Computed values

1. Ga₄N₃P (space group No. 38): r²SCAN E_f -0.40 eV atom⁻¹